Calculated properties

monoclinic Sr2GeAs2 (P21/c, monoclinic)
functional: r²SCAN+rVV10
bulk elastic modulus: 44 GPa

monoclinic Sc6P5S (C2/m, monoclinic)
functional: r2SCAN meta-GGA
unscreened Drude plasma energy: 3.58 eV
lowest-energy plasmon: 0.89 eV
photon-energy span of the clear window above the plasmon: 0.05 eV
solar-weighted absorptance of an optically thick sample: 60 %
visible light transmittance of a 10 nm film: 34 %
hyperbolic window width: 0.00 eV

Na4MoO2N2 (P-1)
functional: r2SCAN meta-GGA
shear modulus G: 27.1 GPa
Young modulus: 69.6 GPa
Poisson's ratio σ: 0.28
theoretical density: 3.08 g/cm³
bulk modulus B: 53.0 GPa
universal elastic anisotropy index: 0.68

monoclinic Ca2Ni3Ga2 (C2/m, monoclinic)
functional: r2SCAN meta-GGA
modulus of the gallium nuclear quadrupole coupling e²Qq/h: 31.3 MHz
highest pure quadrupole resonance frequency of gallium: 16.7 MHz